Calculated properties

PBEsol predicts that Sr2Ni6Sn [C2/m, monoclinic] (+1% uniaxial strain along [100]) has a volume per atom of 16 Å^3/atom.

PBEsol predicts that CaLaCu2Pb2 [P-3m1, trigonal] has a volume per atom of 24 Å^3/atom.

PBEsol predicts that PbGe2Si5 [Pmm2, orthorhombic] (+2.4% uniaxial strain along [001]) has a volume per atom of 23 Å^3/atom.

MACE-MPA-0+D3(BJ) (machine-learned potential) gives LiO2Br [P4_2/ncm, tetragonal] a volume per atom of 14 Å^3/atom.

PBEsol predicts that Ti4Ru5Al [P4/mmm, tetragonal] (-2.4% uniaxial strain along [100]) has a volume per atom of 14 Å^3/atom.

HSE06 gives ordered RbTe0.5Se0.5S2 [P1, triclinic] (+2.4% uniaxial strain along [001]) a volume per atom of 33 Å^3/atom.

PBEsol gives PbAg2GeS3Se [P2_1, monoclinic] a volume per atom of 23 Å^3/atom.

PBEsol gives VCrIr6 [P4/mmm, tetragonal] a volume per atom of 14 Å^3/atom.

MS0 gives BaPtTeS6 [P312, trigonal] a volume per atom of 27 Å^3/atom.

r2SCAN predicts that SrPd5Ge2 [Immm, orthorhombic] (+1.2% biaxial strain in the (001) plane) has a volume per atom of 18 Å^3/atom.

B1WC gives SrZnSSe [R3m, rhombohedral] a volume per atom of 22 Å^3/atom.

r2SCAN predicts that ordered Hf0.5Ti0.5Ir2Zn [P4/mmm, tetragonal] (P4/mmm order with 33% unlike pairs) has a volume per atom of 15 Å^3/atom.

SevenNet-l3i5 (machine-learned potential) predicts that AgPtCuAl5 [P4mm, tetragonal] (+1.5% uniaxial strain along [001]) has a volume per atom of 15 Å^3/atom.

PBEsol predicts that chalcopyrite LiInSe2 [I-42d] has a volume per atom of 26 Å^3/atom.

PBEsol gives ScCo2C [P6_222, hexagonal] (+2.4% uniaxial strain along [1-100]) a volume per atom of 11 Å^3/atom.

PET-MAD-S 1.6 (machine-learned potential) gives ordered TaW0.8Mo0.2 [P4/mmm, tetragonal] a volume per atom of 17 Å^3/atom.